Calculated properties

Calculations on the band of the symmetric Si-C stretch of CH3 bonded to Si (one mode per cell) at the reacting site after the step Si-H* + SiMe3(NMe2) → Si-SiMe3* + HNMe2 on Si(100)-(2×1), with one H on each dimer atom (1.2 nm² cell) with DFT (PBEsol) (remark: not checked against measurements; the product may have lower forms; rough, from few k-points) yield an IR intensity per cell summed over both in-plane directions of 9.1 km/mol.

Calculations on the band of the twist of CH2 bonded to C and Si (mixed with the rock of CH3 bonded to C; the lower in wavenumber of 2 such; one mode per cell) at the reacting site after the step O-H* + Si(nPr)Cl3 → O-Si(nPr)Cl2* + HCl on amorphous SiO2 with 4.1 OH per nm² (1.5 nm² cell) with DFT (PBEsol) (remark: not checked against measurements; one small patch, and a learned potential made the glass; the product may have lower forms; rough, from few k-points) yield an IR intensity per cell summed over both in-plane directions of 6.5 km/mol.